I substituting for Te in Li2MgGeTe4 (I-4) (1 in 16) was studied in HSE06, where its substitution energy equals 0.06 eV. Within r2SCAN, Ba2PtCu (R3m) is found to have a unit-cell edge length a of 4.497 angstrom, a c lattice constant of 25.34 angstrom, a theoretical density of 5.986 g/cm3, a mean distance to the closest neighbouring atom of 2.940 angstrom and a minimum distance between any two atoms of 2.596 angstrom.